Simulation summary

rev-vdW-DF2 run on reaction Mo(CH2CHCH2)Cp(CO)* → Mo(CH2CHCH2)(CO)* + (Cp)* on Mo(321) (remark: this method puts whole depositions too far uphill) finished: reaction energy (each species adsorbed separately) = -0.75 eV
RPBE//rev-vdW-DF2 run on H loss from cyclo[CH₂CH₂CH₂CH₂CH]* to the surface, giving cyclo[CH₂CH₂CH₂CHCH]* + H*, on Ru(0001) (remark: not checked against measurements) finished: reaction energy (each species adsorbed separately) = -0.55 eV
optB88-vdW//rev-vdW-DF2 run on reaction of adsorbed cyclo[C(CHCH₂)CHCHCHCH] with adsorbed O to adsorbed cyclo[C(CHCH)CHCHCHCH] and OH on Co(0001) (remark: not checked against measurements) finished: reaction energy (each species adsorbed separately) = 0.33 eV
rev-vdW-DF2 run on H elimination from cyclo[C(CH₂CH₃)(SiH₂)CHCHCHCH]* to give cyclo[C(CH₂CH₃)(SiH)CHCHCHCH]* + H* on the Si-terminated (011) face of IrSi (b < a < c) (remark: not checked against measurements) finished: reaction energy (each species adsorbed separately) = -0.07 eV